DFT results

Al2PtCa (space group Cmcm, no. 63), (010) surface / GGA-PBE / work function: 2.6 eV
Ni3Th2 (space group Cmcm, no. 63) / GGA-PBE / density ρ: 10.74 g/cm3 / ΔE vs. competing phases: 11 meV atom⁻¹ / cohesive energy: 5.82 eV atom⁻¹ / DOS at EF: 0.88 per eV per atom
Mg4YPr (space group P4/nmm, no. 129) / r²SCAN / volume per atom: 26 Å³ per atom
Cu6Th2Ba (space group P6/mmm, no. 191), (0001) surface / r²SCAN / work function: 1.9 eV